Within DFT (r2SCAN), grain-boundary Ni in bcc Mo, S3 (112)[1-10] symmetric tilt boundary (Γ = 1/0.73 atoms/nm²) (remark: not checked against measurements) is found to have a ΔE_seg,FS from substitutional bulk Mo, minimum-energy site on either fracture surface, negative if bound of -1.06 eV.